Calculated properties

PBE predicts that rhombohedral K4BePAs in R3m, #160 has an elastic constant C33 of 43.95 GPa, an elastic constant C44 of 4.16 GPa, a Poisson's ratio (Hill average) of 0.299, a longitudinal speed of sound in a polycrystal of 3.809 km/s, a transverse speed of sound in a polycrystal of 2.038 km/s and an elastic Debye temperature of 209.8 K.
PBE+D3(BJ) gives trigonal ZrTiS2Se2 in P-3m1, #164 an elastic constant C33 of 50.38 GPa and an elastic constant C44 of 16.53 GPa.
PBEsol gives trigonal HfZr2N3 in P-3m1, #164 an elastic constant C33 of 440.5 GPa, an elastic constant C44 of 206.8 GPa and a Poisson's ratio (Hill average) of 0.249.
PBEsol gives tetragonal Hf3TiC4 in P4/mmm, #123 an elastic constant C33 of 541.2 GPa and an elastic constant C44 of 171.2 GPa.